At the MACE-MPA-0 (machine-learned potential) level, a neutral germanium monovacancy in Mo5Ge3C (space group No. 193) (36-atom supercell, elemental reference states) shows a formation energy of 1.8 eV. According to GGA-PBEsol, a neutral rhodium monovacancy in RuRh2 (space group No. 139) (Ru-rich environment, 27 atoms per supercell) has a formation energy of 2.7 eV. According to r2SCAN+D4, a neutral fluorine interstitial in Sr2CdO3 (space group No. 71) (30-atom supercell, elemental reference states) has a formation energy of -1.1 eV. At the MACE-MPA-0 (machine-learned potential) level, a neutral tellurium monovacancy in AuCu2GaTe4 (space group No. 121) (32-atom supercell, elemental reference states) shows a formation energy of 1.3 eV. According to HSE06 hybrid DFT, a neutral gold-on-indium antisite in PdAuAgIn (space group No. 131) (32-atom supercell, elemental reference states) (remark: doubtful: it includes the strain energy of another functional's geometry) has a formation energy of 0.6 eV. At the HSE06 hybrid DFT level, the neutral nitrogen self-interstitial in TiW3N4 (space group No. 44) (32-atom supercell, elemental reference states) (remark: doubtful: it includes the strain energy of another functional's geometry) shows a formation energy of 4.0 eV. According to r2SCAN meta-GGA, a neutral tungsten monovacancy (site 3 of 3) in TaW3Se7Te (space group No. 156) (48-atom supercell, elemental reference states) (remark: doubtful: it includes the strain energy of another functional's geometry) has a formation energy of 4.9 eV. According to r2SCAN meta-GGA, a neutral Se vacancy in Sc3Bi2Se (space group C2/m) (36-atom cell, from the pure elements) has a formation energy of 4.7 eV. According to HSE06 hybrid DFT, a neutral palladium monovacancy (site 1 of 3) in La3Pd4 (space group No. 148) (Pd-rich environment, 28 atoms per supercell) (remark: doubtful: it includes the strain energy of another functional's geometry) has a formation energy of 1.7 eV. According to rVV10, a neutral Te-on-S antisite (site 4 of 4) in WSTe (space group Cm) (24-atom cell, from the pure elements) has a formation energy of 1.3 eV. At the r2SCAN meta-GGA level, a neutral Zn vacancy in Y2CoZn (space group P4/mmm) (32-atom cell, from the pure elements) shows a formation energy of 1.3 eV. At the PET-OMat-S (machine-learned potential) level, a neutral zinc monovacancy (site 3 of 7) in Au3Zn13 (space group No. 38) (Au-rich environment, 32 atoms per supercell) shows a formation energy of 0.1 eV. At the HSE06 hybrid DFT level, a neutral nickel monovacancy in Hf4NiAl (space group No. 124) (24-atom supercell, elemental reference states) (remark: doubtful: it includes the strain energy of another functional's geometry) shows a formation energy of 2.2 eV. At the GGA-PBEsol level, a neutral silver monovacancy (next to 4 Ag, 4 Al and 4 Cu) in Ag4CuAl3 (space group No. 10) (32-atom supercell, elemental reference states) shows a formation energy of 0.9 eV. At the GGA-PBEsol level, a neutral cobalt monovacancy in Hf3Co2Zn3 (space group No. 157) (24-atom supercell, elemental reference states) shows a formation energy of 1.1 eV. At the HSE06 hybrid DFT level, a neutral copper-on-nickel antisite (site 3 of 3) in Y2Ni4CuP3 (space group No. 115) (40-atom supercell, elemental reference states) (remark: doubtful: it includes the strain energy of another functional's geometry) shows a formation energy of 0.8 eV.